Computed values

1. monoclinic HfO2, interstitial Co, total magnetic moment 2 μB for q = +3 and 1 μB for q = +2: r²SCAN (remark: such values missed their lab check) full width at half maximum of the emission band at 0 K for electron capture at charge +3 0.48 eV
2. diamond cubic Si, S-Sn pair (S_Si–Sn_Si), total magnetic moment 1 μB for q = +1 and 0 μB for q = 0: DD-r²SCAN (remark: such values missed their lab check) full width at half maximum of the emission band at 0 K for electron capture at charge +1 0.06 eV, emission bandwidth at 0 K for hole capture by a center of charge 0 0.06 eV
3. 4H-SiC [P6_3mc, No. 186], Hg incorporated on the Si sublattice, at the h site of Si, total magnetic moment 3 μ_B for q = +1 and 2 μ_B for q = 0: HISS (remark: such values missed their lab check) full width at half maximum of the emission band at 0 K for electron capture at charge +1 0.33 eV, emission bandwidth at 0 K for hole capture by a center of charge 0 0.31 eV
4. zincblende GaP, Ru incorporated on the Ga sublattice, total magnetic moment 2 μB for q = -1 and 3 μB for q = -2: r²SCAN (remark: the spin is unsure; such values missed their lab check) emission bandwidth at 0 K for hole capture by a center of charge -2 0.14 eV
5. zincblende SiGe, Ga-vacancy pair (Ga_Si–v_Si), ordered alloy, total magnetic moment 1 μB for q = -2 and 0 μB for q = -3: HSE06 (remark: the same atoms are lower as another defect; the pair isn't bound at some charges; such values missed their lab check) emission bandwidth at 0 K for hole capture by a center of charge -3 0.10 eV
6. beta-Ga2O3 [C2/m, No. 12], C incorporated on the O sublattice, 3-fold Ga-coordinated O site, mean distance 1.91 Å, total magnetic moment 0 μB for q = +4 and 1 μB for q = +3, metastable configuration for q = +4: HISS (remark: it has rearranged away from the named sites; one charge is never the lowest (negative U); an unsure charge correction; the host also self-traps holes; such values missed their lab check) emission bandwidth at 0 K for hole capture by a center of charge +3 0.64 eV
7. sapphire (Al2O3), interstitial Co, M_tot = 2 μ_B at q = +3, M_tot = 3 μ_B at q = +2, metastable state at q = +3: DD-r²SCAN (remark: a lower electronic state was found; such values missed their lab check) full width at half maximum of the emission band at 0 K for electron capture at charge +3 0.88 eV
8. quartz (SiO2) [P3_221, No. 154], C-H pair (C_O–H_i), total magnetic moment 1 μB for q = 0 and 0 μB for q = -1: r²SCAN (remark: such values missed their lab check) full width at half maximum of the emission band at 0 K for electron capture at charge 0 0.66 eV, emission bandwidth at 0 K for hole capture by a center of charge -1 0.68 eV
9. monoclinic InGaZnO4 [P2/m, No. 10], Se incorporated on the O sublattice, with an ordered cation distribution, O site with local environment 2 Ga + 2 Zn, mean neighbour distance 2.03 Å, net spin moment 1 μB when the charge is +3 and 0 μB when it is +2, in a metastable geometry when it is +3: HISS (remark: one charge is never the lowest (negative U); such values missed their lab check) full width at half maximum of the emission band at 0 K for electron capture at charge +3 0.49 eV
10. hexagonal GaN, Li-vacancy pair (Li_Ga–v_N), M_tot = 1 μ_B at q = 0, M_tot = 0 μ_B at q = -1, metastable state at q = -1: DD-r²SCAN (remark: one charge is never the lowest (negative U); such values missed their lab check) full width at half maximum of the emission band at 0 K for electron capture at charge 0 0.43 eV, emission bandwidth at 0 K for hole capture by a center of charge -1 0.39 eV
11. monoclinic ZrO2, Os incorporated on the Zr sublattice, total magnetic moment 3 μB for q = +1 and 2 μB for q = 0: HSE06 (remark: such values missed their lab check) full width at half maximum of the emission band at 0 K for electron capture at charge +1 0.52 eV
12. β-Si3N4 [P6_3/m, No. 176], Au incorporated on the Si sublattice, total magnetic moment 1 μB for q = -2 and 0 μB for q = -3: DD-r²SCAN (remark: such values missed their lab check) full width at half maximum of the emission band at 0 K for electron capture at charge -2 0.41 eV, emission bandwidth at 0 K for hole capture by a center of charge -3 0.44 eV
13. wurtzite AlN [P63mc], Zn on Al's site, net spin 1 μB at charge 0 and 0 μB at charge -1: r²SCAN (remark: such values missed their lab check) full width at half maximum of the emission band at 0 K for electron capture at charge 0 0.47 eV
14. diamond-cubic Ge, vacancy-F pair (v_Ge–F_i), total magnetic moment 1 μB for q = 0 and 2 μB for q = -1: r²SCAN (remark: the spin is unsure; depends on the cell's size; such values missed their lab check) full width at half maximum of the emission band at 0 K for electron capture at charge 0 0.06 eV, emission bandwidth at 0 K for hole capture by a center of charge -1 0.03 eV
15. hexagonal La2O3, interstitial H, total magnetic moment 0 μB for q = +1 and 1 μB for q = 0: DD-r²SCAN (remark: one charge is never the lowest (negative U); the host also self-traps holes; such values missed their lab check) emission bandwidth at 0 K for hole capture by a center of charge 0 0.48 eV
16. c-BAs, missing B atom, total magnetic moment 3 μB for q = 0 and 2 μB for q = -1: DD-r²SCAN (remark: the spin is unsure; such values missed their lab check) full width at half maximum of the emission band at 0 K for electron capture at charge 0 0.12 eV, emission bandwidth at 0 K for hole capture by a center of charge -1 0.14 eV